First-principles data

Compound & Symmetry & Case & Functional & Remark & Spin density integrated over the atom's Voronoi cell [electrons] \\
\hline
monoclinic HfO$_2$ & P2$_1$/c, No. 14 & oxygen-site nitrogen adjacent to lithium in an interstitial position (N$_{O}$–Li$_{i}$), charge -1, spin 1/2, on the O site with 4 Hf at a mean 2.20 Å, about C1 symmetry, nucleus: Hf with 6 O at 2.07 to 2.30 Å, 1 N at 2.16 Å and 1 Li at 2.68 Å, 3.34 Å from the atom with the most spin & PBEsol on HSE06 geometries & this charge is never the stable one & 0.106 \\
zincblende SiC & - & silicon-site phosphorus adjacent to a silicon-site vacancy (PSi–VSi), 3C polytype, charge -1, spin 1, about Cs symmetry, nucleus: Si with 4 C at 1.83 to 1.91 Å, 1.83 Å from the atom with the most spin, mean of 2 alike & PBEsol on HSE06 geometries & - & 0.013 \\